Calculated properties

Formula; Symmetry; Method; NMR chemical shift of phosphorus-31 [ppm]
Be2PH; Pmc2_1; an NMR calculation (GIPAW in r2SCAN-L, calibrated on measured shifts); -456